We ran harmonic transition-state theory on optB88-vdW//rev-vdW-DF2 on the reaction NHN* → N2* + H* on Mo(321) (remark: the same calculation in rev-vdW-DF2 missed its lab check on barriers) and found that its log10 of the forward rate constant in s⁻¹ (200 °C) is 6.8, its log10 of the forward rate constant in s⁻¹ (300 °C) is 7.9, its log10 of the forward rate constant in s⁻¹ (400 °C) is 8.6 and its log10 of the backward rate constant in s⁻¹ (300 °C, per site at unit coverages) is -1.1. We ran harmonic transition-state theory on optB88-vdW//rev-vdW-DF2 on the surface reaction cyclo[SiSiSi](ads) → SiSiSi(ads) on Ru(0001) (remark: the same calculation in rev-vdW-DF2 missed its lab check on barriers; an adsorbate's atoms are at most weakly bonded to each other) and found that its log10 of the forward rate constant in s⁻¹ (200 °C) is 9.3, its log10 of the forward rate constant in s⁻¹ (300 °C) is 9.9, its log10 of the forward rate constant in s⁻¹ (400 °C) is 10.4 and its log10 of the backward rate constant in s⁻¹ (300 °C) is 11.0.